DFT results

Task: estimate the GFN1-xTB (tight binding) result for C1 Ge3 Si2 (Imm2) (at 20 gigapascals) (remark: without LO-TO splitting).
Answer: highest-frequency Γ mode without LO–TO splitting 643 1/cm

Q: What does DFT-HSE06 give for In1 Pt1 Zn1 (F$\bar{4}$3m) (remark: without LO-TO splitting)?
A: The highest-frequency Γ mode without LO–TO splitting is 154 1/cm.

Q: What does vdW-DF-C09 give for L12 Pt$_{3}$Sn (Pm$\bar{3}$m) ((111) biaxial strain, ε$_{∥}$ = +1%, ε$_{⊥}$ = 0) (remark: without LO-TO splitting)?
A: The highest-frequency Γ mode without LO–TO splitting is 175 1/cm.

Q: What does DFT-PBEsol give for HfCoZn (Cmcm) (+1.5% uniaxial strain along [100], other dimensions held) (remark: without LO-TO splitting)?
A: The highest-frequency Γ mode without LO–TO splitting is 262 1/cm.